Simulation summary

We ran r2SCAN molecular dynamics on the recoil ejection of HfF2 from the surface of reconstructed bare m-HfO₂ (001), with O swapped for 2 F at 2.8 nm⁻² (kick along the outward normal to the group HfF2 as a whole with ligands that it shared with its neighbours, which has 4 Hf-O and 2 F-Hf bonds to the surface and whose Hf lies 1.21 Å below the highest atom, 1.06 nm² cell at 0 K, one trajectory after a recoil of 21.6 eV, the departing fragment being the kicked atoms with any ligands that hung on them, less any that have broken away) and found that its E_⊥ of the departing fragment at 113.37 fs is 4.82 eV, its E_⊥ of the departing fragment at 140.59 fs is 3.82 eV, its E_⊥ of the departing fragment at 169.65 fs is 2.84 eV and its E_⊥ of the departing fragment at 201.2 fs is 2.59 eV. When the silicon–boron complex (Si_C–B_C) in cubic C [Fd-3m] (charge 0, spin 1/2, about C3v symmetry, nucleus: C with 4 C at 1.53 to 1.54 Å, 3.71 Å from the atom with the most spin, mean of 3 alike) is calculated with HSE06 hybrid DFT, the isotropic ¹³C hyperfine coupling constant is 8.24 MHz, the axial component b of the carbon-13 hyperfine tensor (A∥ = a + 2b) is 1.88 MHz, the N↑ − N↓ in the atom's Voronoi cell is 0.012 electrons, the s-orbital spin population in the atom's PAW sphere is 0.001 electrons and the p contribution to the site's PAW-sphere spin magnetisation is 0.008 electrons. We ran transition-state theory with Eckart tunneling on ωB97M-V//ωB97X-D3(BJ) on the gas-phase protolysis Ti(NH2)CpCl2 + NH3 → Ti(NH2)2CpCl + HCl (remark: this method missed its lab check on rates) and found that its log₁₀[k_∞(100 °C)/(cm³ molec⁻¹ s⁻¹)] is -22.4, its log₁₀[k_∞(200 °C)/(cm³ molec⁻¹ s⁻¹)] is -20.5, its log₁₀[k_∞(300 °C)/(cm³ molec⁻¹ s⁻¹)] is -19.3 and its log₁₀[k_∞(400 °C)/(cm³ molec⁻¹ s⁻¹)] is -18.4. We ran HSE06 on r2SCAN geometries on Ge on Ga's site at the perfect basal screw dislocation in GaN [P63mc] (Burgers vector 1/3⟨11-20⟩, line along ⟨11-20⟩, core structure: shuffle set, in the middle of a six-membered ring, one defect per 12.7 Å of line) (remark: the same calculation in r2SCAN missed its lab check in Si) and found that its dislocation binding energy for a Fermi level 0.16 eV above the valence band maximum, positive if attractive is 0.09 eV and its dislocation binding energy for a Fermi level 2.98 eV above the valence band maximum, positive if attractive is 0.75 eV. When the reaction 1/2 S2(g) → S(surface) on (010) surface of NiSi (indexed in Pnma with b as the shortest axis), initially clean, following adsorption of 3.5 sulfur atoms per nm² (1.13 nm² cell) is calculated with r2SCAN+rVV10 (remark: not checked against measurements; a rebuilt layer, which a real surface needn't reach; the starting surface has a lower form), the average reaction energy from zero to this coverage is -2.85 eV and the coverage-averaged reaction energy, 0.9 nm⁻² → this coverage is -2.86 eV. When Ru substituting for Os at the I2 intrinsic stacking fault on (0001) in hexagonal Os [P6₃/mmc] is calculated with PBEsol on r2SCAN geometries (remark: not checked against measurements), the segregation energy at the site closest to the fault plane (negative = bound) is -0.031 eV. We ran r2SCAN meta-GGA on a Zn atom (bonded to 5 O; to 4 O without the defect; 3.25 Å from the defect) at an O vacancy with one H 2.3 Å away (charge -1; as H on metal; the missing O was bonded to 1 In and 2 Ga; the metals nearest to the vacant site are Ga at 1.5 Å, Zn at 1.6 Å, Zn at 2.3 Å, Ga at 2.5 Å and Ga at 3.0 Å) in a-InGaZnO₄ (remark: such values missed their lab check; a learned potential made the glass; metals trap two of the electrons, and in HSE06 such forms are almost never as stable as charge +1) and found that its ⁶⁷Zn quadrupole coupling C_Q (eQV_zz/h) is 15.6 MHz and its asymmetry parameter η of the electric field gradient tensor is 0.84. We ran HSE06 hybrid DFT on a vacant oxygen site near the boundary between amorphous SiO₂ and the (-201) face of β-phase Ga₂O₃ (5.8 Å into the amorphous SiO2 from interface 2, at a site bonded to 2 Si) (remark: one site in one model; shallow levels aren't counted) and found that its favoured charge state q at E_F = E_VBM of β-Ga₂O₃ is 2 e and its stable charge with the Fermi level at the CBM of β-Ga₂O₃ is 0.00 e. We ran ωB97X-D3(BJ) on the reactant complex of the gas-phase protolysis Ti(N(CH3)2)2Cl2 + N2H4 → Ti(N(CH3)2)(NH2NH)Cl2 + HN(CH3)2 (singlet) and found that its d(H–N) for the bond formed by the reaction is 3.10 Å and its Mayer bond order of the new H–N bond made by the reaction is 0.00. When a titanium-for-aluminum substitution in cubic Ga₃AlP₄ [P-43m] (an ordered alloy) is calculated with DD-RSH-CAM (remark: less sure for a partly filled d or f shell; this method missed its lab check), the (0/+) thermodynamic transition level above the valence band edge is 0.65 eV, the donor ionization energy (0/+) is 1.72 eV, the acceptor ionization energy (-/0) is 1.70 eV and the (-/0) thermodynamic transition level below the conduction band edge is 0.67 eV. When the etch step H(g) → H (on the site's neighbour Si), with the surface's Ge-Si parted (the first reaction of H• near the Ge-Si back bond of (*Si)2(*SiCl)GeCl) on Si0.5Ge0.5(100)-(2×1), with one Cl on each dimer atom (near the site: one Si that starts bonded to Si at 2.34, Ge at 2.39, Ge at 2.40 and Ge at 2.40 Å, 1.22 nm² cell) is calculated with HSE06-D3(BJ)//r2SCAN+rVV10 (remark: its k-points omit Γ, so the gap may be too wide; one random arrangement of the alloy), the theoretical thin-slab bandgap (before the etch step, surface states included) is 1.89 eV, the E_HOMO (slab, before reaction, vs. vacuum) is -6.59 eV, the lowest unoccupied level of the slab relative to the vacuum level before reaction is -4.70 eV and the theoretical post-reaction thin-slab bandgap (products adsorbed, surface states included) is 0.77 eV. We ran DD-r2SCAN on a tantalum-for-aluminum substitution in AlN (net spin 0 μB at charge +2 and 1 μB at charge +1) (remark: such values missed their lab check) and found that its vertical emission energy for radiative capture of an electron by the defect in charge state +2 is 2.00 eV, its vertical electron photoionization energy of the defect in charge state +1 is 3.75 eV, its vertical emission energy for recombination of a valence band hole with the defect in charge state +1 is 2.90 eV and its E_abs for hole photoemission to the valence band from q = +2 (vertical) is 4.65 eV. We ran ωB97M-V//r2SCAN+rVV10 on SiMeCl3 adsorbed on Si(111), with one H on each top Si atom (coverage 0.87 per nm², intact) (remark: not checked against measurements) and found that its adsorption energy (negative if bound) is -0.35 eV. We ran DD-RSH-CAM on an iridium-for-gallium substitution in CuAu-ordered GaAlAs₂ (an ordered alloy) and found that its free-to-bound emission linewidth at 300 K (hole capture in charge state -1) is 0.22 eV. When a free-standing (100) slab, 1.22 nm thick, of cubic PtAl [P2₁3] (10 atomic layers, both faces Al/Pt-terminated and cut 0.92 Å above the next Al/Pt layer, with 4.2 O atoms/nm² adsorbed in an ordered layer on the top face, 300 K, current along the more conductive in-plane <100> axis) is calculated with RPBE on rescaled r2SCAN geometries (remark: not checked against measurements), the width-normalised ballistic conductance for a chemical potential shift of -0.2 eV is 5.07 G₀/nm, the width-normalised ballistic conductance for a chemical potential shift of -0.1 eV is 5.09 G₀/nm, the width-normalised ballistic conductance for a chemical potential shift of +0.1 eV is 3.36 G₀/nm and the width-normalised ballistic conductance for a chemical potential shift of +0.2 eV is 3.89 G₀/nm. When silicon dangling bond with two Si neighbors and one O neighbor, near the interface between Si(001) and Al₂O₃ (0.6 Å into the Si from interface 1, the upper (001) face of Si against Al2O3, total charge 0, reaction: Si-H + NH3 → Si-NH2 + H2) is calculated with RPBE (remark: one path at one site in one model; the bonds that change differ from those named; the products have a lower arrangement; not checked against measurements), the reverse activation energy is 0.45 eV and the ΔE = E_final − E_initial is 0.43 eV. When the surface reaction CH₂N_ads → CH₂_ads + N_ads on Ti₅Si₃(0001), Si/Ti termination is calculated with harmonic transition-state theory on r2SCAN+rVV10//rev-vdW-DF2 (remark: the same calculation in rev-vdW-DF2 missed its lab check on barriers; run without spin, with rev-vdW-DF2's change with spin added; the program warned about an electronic state), the 200 °C forward rate constant, log10(k/s⁻¹) is 2.6, the 300 °C forward rate constant, log10(k/s⁻¹) is 4.5 and the 400 °C forward rate constant, log10(k/s⁻¹) is 5.8. When an O atom (bonded to 1 Ga and 2 Zn; 1.96 Å from the defect) at interstitial H (charge -1; as a hydroxyl; nearest metals Zn at 2.2 Å, Zn at 2.4 Å, Ga at 2.4 Å, Zn at 2.7 Å and Zn at 2.8 Å) in amorphous In-Ga-Zn oxide (In:Ga:Zn = 1:3:6) is calculated with r2SCAN meta-GGA (remark: such values missed their lab check; a learned potential made the glass; metals trap two of the electrons, and in HSE06 such forms are almost never as stable as charge +1; includes a lasting rearrangement of the glass), the ¹⁷O NMR quadrupolar coupling parameter C_Q is -3.60 MHz and the asymmetry parameter η of the electric field gradient tensor is 0.69. We ran optB88-vdW//rev-vdW-DF2 on Si₃H₈(ads) → SiH₃SiH₂SiH₂(ads) + H(ads) on Mo₃Si(110) (Si termination, O precoverage 17.0 nm⁻²) (1.35 nm² cell) (remark: the same calculation in rev-vdW-DF2 missed its lab check on clean surfaces' barriers; the layer has a lower arrangement that the search missed; the surface itself rearranges; counts from the reactant's rearranged layer; the top may be too high, as its layer is in a higher form than the reactant's; the search may have missed a lower arrangement of the layer; may include a further rebuilding of the surface; a lower path, on which other bonds change too, may exist; it binds differently on the clean surface) and found that its change in apparent activation energy relative to the clean surface, both measured from the gas phase is 2.21 eV. We ran RPBE//rev-vdW-DF2 on the formation of NiCl* and Cl* from NiCl₂* on the Al/Ni-terminated NiAl(110) slab with CH₃CH(CH₂)CH₃ preadsorbed at a surface density of 3.2 nm⁻² (0.94 nm² cell) (remark: any barrier to entering the layer is left out) and found that its E_a,app (from the gas-phase reactant) is -0.98 eV. We ran r2SCAN meta-GGA on Li dissolved in orthorhombic IrSi [Pnma] (rich limits set by the pure elements or spontaneous vacancies, ignoring other compounds) (remark: this method missed its lab check) and found that its Ir-rich equilibrium activation enthalpy of diffusion via V_Si, with its most stable site as the zero of energy is 2.69 eV and its activation energy for Si-vacancy-mediated diffusion at equilibrium under Si-rich conditions, referenced to the most stable site is 7.04 eV. When Mo–O bond cleavage in MoO₂(OH)-OMoO₂OH (a cluster model of MoO₃) by HF₂⁻ in aqueous solution (6 further explicit waters, etchant at 1 mol/L, a path on which the metal first binds the new group) is calculated with ωB97M-V/SMD//B3LYP-D4 (remark: this method missed its lab check; the metal has fewer neighbors than in many solids, so may react far more easily than its film; the metal may hold too few waters; ωB97M-V's barriers on metals are below measured ones; forms with a further bridge, which can be much lower, were left out), the ΔG‡ component at 25 °C from the electronic energy in vacuum is 7.2 kJ/mol, the implicit solvation contribution to the free energy barrier at 25 °C is 35.2 kJ/mol, the zero-point energy contribution to the Gibbs free energy of activation at 25 °C is -9.0 kJ/mol, the thermal enthalpy contribution to the Gibbs free energy of activation at 25 °C is 2.1 kJ/mol and the −TΔS‡ at 25 °C is -5.9 kJ/mol. We ran RPBE on r2SCAN geometries on the recoil ejection of Nb from the surface of clean (100)-oriented niobium surface (kick along the outward normal to the Nb atom, which has 9 Nb-Nb bonds to the surface and is outermost, 0.87 nm² cell at 0 K) (remark: the same calculation in r2SCAN missed its lab check on differences between elements' cohesive energies) and found that its vertical dissociation energy for removing a neutral niobium atom at fixed geometry is 6.83 eV. When perovskite (BaTiO₃)_8 containing 2 Ba-site Ca and 2 Ti-site Hf (one quasi-random cell, stress-free, space group Cm, pseudocubic axes a ≤ b ≤ c) is calculated with PBEsol on r2SCAN+rVV10 geometries (remark: not checked against measurements), the average a-axis dynamical effective charge of calcium is 2.57 e, the mean Born charge of calcium in the b direction is 2.57 e, the site-averaged BEC of Ca along c is 2.54 e, the average a-axis dynamical effective charge of barium is 2.74 e, the mean Born charge of barium in the b direction is 2.74 e and the site-averaged BEC of Ba along c is 2.84 e.